* AlGaIr₄Mn₂ [#123]: MACE-MPA-0 (machine-learned potential) bulk elastic modulus 243 GPa